DFT results

GFN1-xTB (tight binding) run on Al2Ga3As5 (space group I-4m2), (001) plane strained biaxially by +1% finished: cell volume per atom = 23.3 Å³ per atom